First-principles data

We ran r2SCAN meta-GGA on interstitial O atom in the vicinity of the a-Al2O3/a-InGa3Zn2O8 interface (5.8 Å into a-InGa3Zn2O8 from interface 1, q = +2: 1 O neighbours, q = -2: 1 Ga + 2 In + 1 Zn neighbours) (remark: one site in one model; a metastable level in HSE06; the glass itself may hold the carrier; the defect moves or rebonds away from this site; its depth differs with its charge; the same calculation in HSE06 missed its lab check) and found that its ε(0/-1) − E_VBM, a-InGa3Zn2O8 is 0.92 eV and its ε(-1/-2) − E_VBM, a-InGa3Zn2O8 is 0.31 eV.